Ni replacing Ir (NiIr) in FeIr₂Zn [P4/mmm] (1/16 substitution) was studied in PBEsol, where its unit cell dimension a equals 2.707 Å, its lattice parameter c equals 7.096 Å, its doped-site bond distance d_avg, averaged over the 12 nearest neighbours equals 2.618 Å and its per-atom volume change ΔV/V0 equals -0.778 %. Within r²SCAN, C₃N₃Nb₅W [P3m1] is found to have a unit cell dimension a of 2.978 Å and a lattice parameter c of 17.21 Å. AlN₆Sc₅ [Pmmm] was studied in r²SCAN, where its unit cell dimension a equals 3.126 Å, its lattice parameter b equals 4.463 Å and its lattice parameter c equals 9.373 Å. MgZrNb2O8 [P2] was studied in HSE06, where its unit cell dimension a equals 4.803 Å, its lattice parameter b equals 5.694 Å and its lattice parameter c equals 5.070 Å. Ru replacing Ir (RuIr) (site 2 of 3) in Ir₂NiSc₃ [P3̄m1] (1/12 substitution) was studied in r²SCAN, where its unit cell dimension a equals 4.519 Å, its lattice parameter c equals 11.05 Å, its doped-site bond distance d_avg, averaged over the 8 nearest neighbours equals 2.760 Å and its per-atom volume change ΔV/V0 equals -0.175 %. A (110)-cut slab of RhW (t_film ≈ 8 Å, surface ∥ parent {100}_cubic) was studied in PBEsol, where its unit cell dimension a equals 3.864 Å, its lattice parameter b equals 3.886 Å, its average nearest-neighbor distance equals 2.623 Å and its height difference Δz between the highest and lowest atoms equals 5.652 Å. Within r²SCAN, Ca₂Ir₄P₃Zn [P4̄m2] is found to have a unit cell dimension a of 4.069 Å and a lattice parameter c of 9.819 Å. Within HSE06, BaHfSe3 [P-1] is found to have a unit cell dimension a of 6.509 Å, a lattice parameter b of 7.228 Å, a lattice parameter c of 7.233 Å, a ρ of 6.324 g/cc, an average nearest-neighbor distance of 2.783 Å and a shortest interatomic distance d_min of 2.652 Å. Ge₄SiSn [P1] was studied in r²SCAN, where its unit cell dimension a equals 4.087 Å, its lattice parameter b equals 7.095 Å and its lattice parameter c equals 10.80 Å. Within r²SCAN, Pt replacing Ni (PtNi) in Al₆CoNi [P6̄m2] (1/4 substitution) is found to have a unit cell dimension a of 4.155 Å, a lattice parameter c of 7.542 Å, a doped-site bond distance d_avg, averaged over the 11 nearest neighbours of 2.655 Å and a per-atom volume change ΔV/V0 of 1.575 %. Within r²SCAN, Ge₄La₃Pt₄ [Immm] is found to have a unit cell dimension a of 4.316 Å, a lattice parameter b of 4.366 Å and a lattice parameter c of 24.99 Å. Within r²SCAN, P replacing O (PO) in pyrite iridium(IV) oxide (1/16 substitution) is found to have a unit cell dimension a of 4.966 Å, a doped-site bond distance d_avg, averaged over the 3 nearest neighbours of 2.047 Å and a per-atom volume change ΔV/V0 of 3.745 %. Mg replacing Mn (MgMn) in tau-manganese aluminum (1/16 substitution) was studied in r²SCAN, where its unit cell dimension a equals 2.724 Å, its lattice parameter c equals 3.706 Å, its doped-site bond distance d_avg, averaged over the 12 nearest neighbours equals 2.750 Å and its per-atom volume change ΔV/V0 equals 2.515 %. Within r²SCAN, Ni₂Zn₃Zr [P6/mmm] is found to have a unit cell dimension a of 4.880 Å and a lattice parameter c of 4.067 Å. Within r²SCAN, Bi replacing Ru (BiRu) in ruthenia (RuO₂) [Pa3̄] (25% Bi doping) is found to have a unit cell dimension a of 5.055 Å, a doped-site bond distance d_avg, averaged over the 6 nearest neighbours of 2.349 Å and a per-atom volume change ΔV/V0 of 13.48 %. As substituting for Si (site 4 of 4) in NbW3Si8 [P4/mmm] (1 in 32) was studied in r²SCAN, where its unit cell dimension a equals 3.228 Å, its lattice parameter c equals 15.82 Å, its doped-site bond distance d_avg, averaged over the 10 nearest neighbours equals 2.684 Å and its per-atom volume change ΔV/V0 equals 0.361 %.